Computed values

Calculations on Zn₃Ag₂Ba (space group Cmcm, no. 63) with DFT-r2SCAN yield a modulus of rigidity of 17 GPa and a Young's modulus E of 46 GPa. With r2SCAN+rVV10, we obtain for CdAs₄ (space group P2₁/c, no. 14) a modulus of rigidity of 22 GPa and a Young's modulus E of 58 GPa. With DFT-r2SCAN, we obtain for Ce2Co12Si7 (space group P-6) a modulus of rigidity of 82 GPa and a Young's modulus E of 214 GPa. Calculations on V₂CrCsO₇ (space group P2/c, no. 13) with r2SCAN+U yield a modulus of rigidity of 42 GPa and a Young's modulus E of 104 GPa. Calculations on AgNb2Te4 (space group C2/m) with DFT-PBEsol yield a modulus of rigidity of 22 GPa and a Young's modulus E of 59 GPa. Calculations on CuCd2GaS4 (space group Cm) with DFT-r2SCAN yield a modulus of rigidity of 23 GPa and a Young's modulus E of 61 GPa. Calculations on TcNb₂Hf (space group Immm, no. 71) with DFT-r2SCAN yield a modulus of rigidity of 79 GPa and a Young's modulus E of 207 GPa. With r2SCAN+rVV10, we obtain for LaSi₂P₆ (space group Cmc2₁, no. 36) a modulus of rigidity of 42 GPa and a Young's modulus E of 104 GPa. With DFT-r2SCAN, we obtain for Hg4TeS3 (space group Pmn21) a modulus of rigidity of 13 GPa and a Young's modulus E of 37 GPa. With DFT-r2SCAN, we obtain for Sn₆NiBa₂ (space group P3̄m1, no. 164) a modulus of rigidity of 19 GPa and a Young's modulus E of 47 GPa. With r2SCAN+rVV10, we obtain for BiSn₂Ba (space group P4/mmm, no. 123) a modulus of rigidity of 22 GPa and a Young's modulus E of 57 GPa. With DFT-r2SCAN, we obtain for CdPdGd (space group P6̄2m, no. 189) a modulus of rigidity of 27 GPa and a Young's modulus E of 72 GPa.